Simulation summary

## BaHf2O5 in C2/m, Hf self-interstitial, in the growth that favours it most
r²SCAN with HSE06 band edges results
remark: further charges may be stable
formation energy for EF in the middle of the band gap: -3.54 eV

## CaLaMgZn in P4mm, (100) surface, ending in CaLa over MgZn and, on the other side, ending in MgZn over CaLa
r²SCAN results
averaged surface energy E_surf: 0.88 J/m2
mean tensile surface stress averaged over in-plane directions: 0.7 N/m

## PBr7 in Pnma, (011) surface, ending in Br over 2 Br, from the bulk band edges
HSE06 results
valence band maximum below the vacuum level: 7.30 eV

## B2H10LiN2Na in P-1, H monovacancy, site 2i at 0.47 0.59 0.62
HSE06 results
remark: further charges may be stable
charge-state transition level (+/0) referenced to the VBM: 3.66 eV
charge-state transition level (+/0) under the CBM: 1.90 eV
charge-state transition level (0/−) referenced to the VBM: 4.96 eV
charge-state transition level (0/−) under the CBM: 0.60 eV